DFT results

amorphous oxide of Ga and Zn in the atomic ratio 1:5, Zn atom (bonded to 4 O; 3.88 Å from the defect) at interstitial H (charge -1; as H on metal; nearest metals Zn at 1.6 Å, Ga at 2.6 Å, Zn at 2.7 Å, Zn at 3.0 Å and Ga at 3.0 Å) by HSE06 on r²SCAN geometries (remark: such values missed their lab check; a learned potential made the glass; usually not the lowest form at this charge; includes a lasting rearrangement of the glass) => QCC C_Q for Zn-67 28.1 MHz